Compound, Method, Remark, "200 °C forward rate constant, log10(k/s⁻¹)", "300 °C forward rate constant, log10(k/s⁻¹)", "400 °C forward rate constant, log10(k/s⁻¹)", log10 of the reverse reaction rate per site in s⁻¹ at unit coverages and 300 °C
CH2CHCH(CH2)O* → CH2CHCHCH2* + O* on Ir(111), harmonic transition-state theory on r2SCAN+rVV10//rev-vdW-DF2, the same calculation in rev-vdW-DF2 missed its lab check on barriers, 2.6, 4.5, 5.8, -0.3